{"compound": "tetragonal CsBaCl3", "space_group": "P4/mbm", "method": "DFT-r2SCAN", "CBM effective mass [m_e]": 0.45}
{"compound": "Y2Ni2Ga", "space_group": "Immm", "system": "+0.75% biaxial strain in the (001) plane", "method": "PET-OMat-S (machine-learned potential)", "remark": "without LO-TO splitting", "highest phonon wavenumber at q = 0 (without LO–TO splitting) [cm⁻¹]": 194}
{"compound": "hexagonal AgRhO2", "space_group": "P6_3/mmc", "method": "PET-MAD-S 1.6 (machine-learned potential)", "volume [Å³/atom]": 13}
{"compound": "cubic Hf4Au4InGa3", "space_group": "P-43m", "system": "at p = 1 GPa", "method": "DFT-HSE06", "cell length a [Å]": 6.271, "crystallographic density D_x [g/cc]": 12.30, "average distance from each atom to its closest neighbor [Å]": 2.701, "smallest first-neighbour distance of gallium [Å]": 2.701, "maximum distance from Ga to its first-shell neighbors [Å]": 2.701, "volume strain ε_V [%]": -0.745}